## AlCo2Zr2 (space group Immm), (010)-oriented surface, slab thickness = 13.0 Å
HISS results
remark: doubtful: it includes the strain energy of another functional's geometry
surface energy: 2.25 J/m2

## CuAsSe2 (space group Pna2_1), (100)-oriented surface, slab thickness = 7.6 Å
LDA results
remark: doubtful: it includes the strain energy of another functional's geometry
surface energy: 0.31 J/m2